DFT results

At the r²SCAN+rVV10 level, the reaction HfCl4 → HfCl3* + Cl* at a full inhibitor layer of butanethiol (bound by BuSH → C4H9S* + ½ H2; 5.4 per nm²), less one molecule per cell, on bare Pt(111) (1.67 nm² cell) (remark: the inhibitors move aside, over an unknown barrier) shows a Bader charge of the reacting Pt atom at the transition state of 0.16 e, a Bader charge of the reacting Hf atom at the transition state of 2.31 e and a Bader charge of the reacting Cl atom at the transition state of -0.47 e.